First-principles data

Cu segregated at the Σ5 (310)[001] symmetric tilt grain boundary in fcc Al, segregation site: most open Al, boundary area per solute atom = 1.01 nm² by r2SCAN (remark: this method missed its lab check; the solute relaxes over 1 Å off that site) → segregation energy relative to a substitutional site in bulk Al (negative = favorable segregation) 0.28 eV